DFT results

Task: estimate the rev-vdW-DF2//r2SCAN+rVV10 result for Hf(OiPr)4 adsorbed on α-cristobalite SiO2(101) with 4.9 single silanols per nm² (coverage 0.61 per nm², intact) (remark: the same calculation in r2SCAN+rVV10 missed its lab check; counts from the monomer, though the vapour can be largely dimers; at best metastable, as a reacted form is lower in r2SCAN+rVV10).
Answer: adsorption energy (negative if bound) -1.43 eV